With HSE06, we obtain for Ag2WO4 in Cm an atomic volume of 14.5 Å^3/atom. With r2SCAN+U, we obtain for orthorhombic CrCoO4 in Cmcm a volume increase of the Li-filled structure relative to the unfilled host of 3.0 %, a mean lithium intercalation potential of 2.99 V, an avg. E_bind of interstitial Li of 2.99 eV per atom, a number of Li atoms inserted per formula unit of 1 and an energy above competing phases after full Li insertion of 111 meV atom⁻¹. Calculations on orthorhombic Fe2MnSe4 in I222 with r²SCAN (remark: the magnetic order is undecided) yield a max. atomic moment of 4.13 μ_B and a spontaneous magnetization of 0.00 T. With PBE, we obtain for Na2ZnSnS4 in I-4 (compare: mixture) a DFT-PBE atomic volume of 25.55 Å^3/atom and a ΔEf (PBE) of -0.842 eV per atom.